Q: What does r2SCAN ΔSCF on r2SCAN+rVV10 geometries give for a surface Co atom (bonded to H and 9 Co, and to Si of the adsorbate; 0.1 Å above the adsorbate-free surface's top heavy atom; one of 3 alike) beside reacted SiH3Cl (split into ClH2Si (on Co) and H (on Co)) on bare Co(0001) slab (surface concentration Γ = 1.19 nm⁻²) (remark: its lab check passed, but had no case like this; its calibration, in a metal, may not carry over; other products may be lower; about the mean of a spin-split line)?
A: The BE(Co 2p3/2) relative to the Fermi edge with single-line experimental calibration is 778.47 eV.